{"formula": "cubic Cu (copper)", "sg": "#225", "case": "adsorbed S* on the (111) facet, stepped (332) slab, no reconstruction, step type: B (close-packed, triangular microfacet), terrace width: 11.7 Å, coverage: 1 S per 7.6 Å of step, site: fcc hollow at step, Cu coordination: 2 edge + 1 terrace", "xc": "DFT-PBEsol", "Δz above the unrelaxed step-edge atoms [Å]": 1.52, "lateral position relative to the bulk-terminated step edge (lower-terrace side positive) [Å]": -0.66, "closest S-Cu contact [Å]": 2.18}